When a sheet of Zr₂SeTe₃ (Pm) (1 layer thick) is calculated with MS1, the electronic density of states near the Fermi level (within about 0.2 eV) is 0.197 states/eV per atom.

We ran BEEF-vdW on Ba₈Pt₃Pd₂(1 1 0) surface (C2/m) (film thickness 22.9 Å) and found that its electronic density of states near the Fermi level (within about 0.2 eV) is 0.524 states/eV per atom.

We ran HSE on K₃WS₄ (I4̄3m) and found that its electronic density of states near the Fermi level (within about 0.2 eV) is 0.589 states/eV per atom.

When NiCuTe (P4/nmm) is calculated with r2SCAN+rVV10, the electronic density of states near the Fermi level (within about 0.2 eV) is 0.462 states/eV per atom.

When the (100) surface of Y5PtSe4 (I4/mmm) (8.0 Å film) is calculated with SOGGA, the electronic density of states near the Fermi level (within about 0.2 eV) is 0.659 states/eV per atom.

We ran r²SCAN on the (110) surface of BaSr (Fd-3m) (10.1 Å film) (remark: doubtful) and found that its electronic density of states near the Fermi level (within about 0.2 eV) is 1.269 states/eV per atom.

We ran HSE on the (100) surface of Y2Rh2Zn (C2/c) (9.5 Å film) and found that its electronic density of states near the Fermi level (within about 0.2 eV) is 0.472 states/eV per atom.

When Ag4Si (P-421c) is calculated with LDA, the electronic density of states near the Fermi level (within about 0.2 eV) is 0.092 states/eV per atom.